DFT results

At the DFT-LDA level, a 2D sheet of PdSe3Sn [P2_1/m, No. 11] (2 layers) (remark: doubtful: the k-mesh, or the interpolation on it, may be too coarse) shows a density of states within about 0.2 eV of the Fermi level of 0.377 states/eV per atom.
According to r²SCAN, an Ag2Co3Cu2(11-20) slab [R3m, No. 160] (5.2 Å film) has a density of states within about 0.2 eV of the Fermi level of 0.503 states/eV per atom, a spin polarisation near the Fermi level of -40.82 % and a largest spin moment on one atom of 2.125 μB.
At the r²SCAN+rVV10+SOC level, a Pt4Rh(10-11) slab [R-3m, No. 166] (9.5 Å film) shows a density of states within about 0.2 eV of the Fermi level of 1.606 states/eV per atom.
According to DFT-LDA, Al2NiTi [P4/mmm, No. 123] has a density of states within about 0.2 eV of the Fermi level of 0.516 states/eV per atom and a mean Fermi velocity of 3.781 10⁵ m/s.
According to GGA-PBEsol, a BaGa2GeIn(100) slab [C2, No. 5] (9.7 Å film) (remark: doubtful) has a density of states within about 0.2 eV of the Fermi level of 0.374 states/eV per atom.
According to r²SCAN, a LaRh2Zn5(010) slab [Immm, No. 71] (11.2 Å film) (remark: doubtful) has a density of states within about 0.2 eV of the Fermi level of 0.420 states/eV per atom.
At the GGA-PBEsol level, GaIrRhZn [F-43m, No. 216] shows a density of states within about 0.2 eV of the Fermi level of 0.248 states/eV per atom and a mean Fermi velocity of 9.009 10⁵ m/s.
At the r²SCAN+SOC level, a Nb2TaW3(110) slab [P4/mmm, No. 123] (9.1 Å film) shows a density of states within about 0.2 eV of the Fermi level of 0.762 states/eV per atom.